Calculations on a surface Co atom (bonded to 9 Co, and to Al of the adsorbate; 0.2 Å below the adsorbate-free surface's top heavy atom) beside intact adsorbed AlCl3 on bare Co(0001) (coverage 1.19 per nm²) with PBEsol ΔSCF on r²SCAN+rVV10 geometries (remark: its lab check passed, but had no case like this; its calibration, in a metal, may not carry over; at best metastable, as a reacted form is lower; about the mean of a spin-split line) yield a Co 2p3/2 core-level binding energy relative to E_F (calibrated against one experimental peak) of 778.22 eV.